Q: What does PBEsol give for TaNb3AsBi3 (Pmm2) ([010] axis strained uniaxially by +2.4%)?
A: The density of states within about 0.2 eV of the Fermi energy is 0.298 states/eV per atom, the E_strained − E_unstrained is 3.387 meV/atom and the σ (uniaxial, tension positive) is 1.981 GPa.

Task: estimate the MGGAC result for CrFeCoSn (F-43m) (remark: doubtful: the cells may be in different spin or electronic states, so their differences needn't come from the stated change).
Answer: density of states within about 0.2 eV of the Fermi energy 1.293 states/eV per atom, mean carrier speed at the Fermi energy 1.768 10⁵ m/s, spin polarization ratio near the Fermi energy -47.43 % and highest spin magnetic moment among all atomic sites 2.410 μB

Task: estimate the HSE06 result for V2AlC MAX phase (P63/mmc) (under biaxial strain of -0.5% in the (11-20) plane).
Answer: density of states within about 0.2 eV of the Fermi energy 0.414 states/eV per atom, E_strained − E_unstrained 0.766 meV/atom and mean in-plane stress (negative in compression) -2.151 GPa

Task: estimate the PBEsol result for MgYIr2Ga2 (P-3m1).
Answer: density of states within about 0.2 eV of the Fermi energy 0.298 states/eV per atom